cubic Y2O3 (#206), N atom occupying an O lattice site (NO)
functional: r2SCAN with HSE06 band edges
ε(+2/+3) − E_v: 1.12 eV
E_c − ε(+2/+3): 4.53 eV
ε(-1/0) − E_v: 2.46 eV
E_c − ε(-1/0): 3.20 eV

O2 Pr2 Te1 (#139), F atom occupying a Te lattice site (FTe), in the growth that favours it most
functional: r2SCAN with HSE06 band edges
formation energy (charge +1, Fermi level at VBM): -1.05 eV
formation energy (charge 0, Fermi level at VBM): 1.24 eV

Ag1 S3 Ta1 (#63), S self-interstitial (S_i), in the growth that favours it most
functional: r2SCAN with HSE06 band edges
remark: further charges may be stable
formation energy for E_F in the middle of the band gap: 1.59 eV

As7 In8 Sb1 (#216), neutral In vacancy (VIn), site 16e at 0.13 0.13 0.13, In-rich
functional: r2SCAN+rVV10
formation energy before relaxation: 3.94 eV

Zn3Te2Se (Cc), self-trapped electron
functional: r2SCAN+rVV10
remark: no self-trapped carrier was found
trapping energy E_trap: 0.00 eV

SrPdIn (Pnma), neutral Pd vacancy, Pd-rich
functional: r2SCAN
defect formation enthalpy ΔH_f: 1.5 eV

GdTa7O19 (P-6c2)
functional: r2SCAN
net magnetic moment μ: 0.3 μB per atom

Mg5 Se4 Te1 (#119)
functional: r2SCAN+rVV10
formation energy from the elements: -1.4 eV/atom

wurtz-stannite Ag2CdSiS4, Si vacancy (VSi)
functional: r2SCAN with HSE06 band edges
remark: further charges may be stable
300 K emission peak width (FWHM) for capture of a VBM hole by the -2 charge state: 0.29 eV

As1 K1 Li2 Se4 (#121), Si atom occupying an As lattice site (SiAs), in the growth that favours it most
functional: r2SCAN+rVV10 with HSE06 band edges
remark: further charges may be stable
formation energy (charge +1, Fermi level at VBM): 0.58 eV
formation energy (charge 0, Fermi level at VBM): 0.53 eV
formation energy (charge -1, Fermi level at VBM): 1.44 eV

In1 Te1 (#160), As atom occupying a Te lattice site (AsTe), site 3a at 0 0 0.49
functional: HSE06
ε(-1/0) − E_v: 0.03 eV
E_c − ε(-1/0): 0.99 eV

(100) Ge1 V7 surface (#200), V-terminated, with 3 V beneath and, on the other side, V2Ge-terminated, with V beneath
functional: r2SCAN
average surface formation energy: 2.65 J/m^2
directionally averaged mean tensile surface stress f: 2.3 N/m

Ag1 Al1 Mg2 Te4 (#121), Mg on the Al site (MgAl), in the growth that favours it most
functional: r2SCAN+rVV10 with HSE06 band edges
formation energy (charge 0, Fermi level at VBM): 1.29 eV
formation energy (charge -1, Fermi level at VBM): 1.46 eV

Pb3GeO5 (P21), Ge vacancy
functional: HSE06
ε(+2/+3) − E_v: 0.39 eV
E_c − ε(+2/+3): 2.91 eV
ε(-2/-1) − E_v: 1.40 eV
E_c − ε(-2/-1): 1.91 eV
ε(-4/-2) − E_v: 1.79 eV
E_c − ε(-4/-2): 1.52 eV

Y3Au3Bi4 (I-43d), O on Bi's site, in the growth that favours it most
functional: r2SCAN+rVV10 with HSE06 band edges
remark: further charges may be stable
formation energy (charge +1, Fermi level at VBM): 3.61 eV
formation energy (charge 0, Fermi level at VBM): 3.92 eV
formation energy (charge -1, Fermi level at VBM): 4.10 eV
formation energy (charge -2, Fermi level at VBM): 4.67 eV
formation energy (charge -3, Fermi level at VBM): 5.32 eV

(010) Al1 Mg1 N1 O1 surface (#29), MgO-terminated, with AlN beneath, from the bulk band edges
functional: HSE06
E_vac − E_VBM: 4.8 eV